Computed values

| formula | space group | system | theory | remark | result |
|---|---|---|---|---|---|
| Pt<sub>4</sub>Co<sub>5</sub>Ge | P4/m, No. 83 | (211) surface | r²SCAN | - | electron work function 4.98 eV |
| TlCa5Ge9O24 | Cm | - | HSE06 | - | V/N 11.8 Å³/atom |
| Hf<sub>8</sub>C<sub>3</sub>N<sub>4</sub> | C2/m, No. 12 | (20-1) surface | r²SCAN | - | specific surface energy 1.87 J m-2 |
| AlZn<sub>4</sub>Cd<sub>11</sub>PTe<sub>15</sub> | Cm, No. 8 | - | HSEsol | - | net magnetic moment μ 0.00 μ_B/atom |
| GaInTi<sub>6</sub> | P-6m2, No. 187 | (0001) surface | PBEsol | - | specific surface energy 1.97 J m-2 |
| Sm3AlO6 | P21/c | - | HSE06 | 4f levels left out | calculated band gap 5.93 eV |
| BAs | P4<sub>2</sub>/mnm, No. 136 | hydrogen in an interstitial position (H<sub>i</sub>) | r2SCAN, against HSE06's band edges | - | donor ionization energy ΔE<sub>D</sub> from the conduction band edge 1.09 eV; acceptor transition level relative to the valence band maximum 0.53 eV; deepest defect level measured from the nearest band edge 0.53 eV; E<sub>f</sub>(H_i⁺, E<sub>F</sub> = E<sub>VBM</sub>) 2.06 eV |
| Zn3Ga6Ge2SiAs3P9 | Cm | - | r²SCAN | - | net magnetic moment μ 0.00 μ_B/atom |
| ReTi<sub>2</sub> | P-3m1, No. 164 | (11-20) surface | r²SCAN | - | electron work function 4.50 eV |
| CdAg<sub>2</sub>SiSeS<sub>3</sub> | Cm, No. 8 | - | r²SCAN | - | bulk modulus 59 GPa |
| AlAu<sub>2</sub>Co<sub>2</sub>Ti<sub>2</sub> | I4/mmm, No. 139 | - | r²SCAN | - | net magnetic moment μ 0.00 μ_B/atom |
| Fe<sub>6</sub>MoAs<sub>4</sub> | I4mm, No. 107 | - | r²SCAN | - | calculated band gap 0.00 eV |